Calculations on Cs6AgAu3I2 (I4mm) with AM05 yield an E_f of -0.7 eV per atom.
Calculations on Mo₃Nb₂W (Cmmm, #65) with HSE yield an atomic volume of 16 Å3/atom.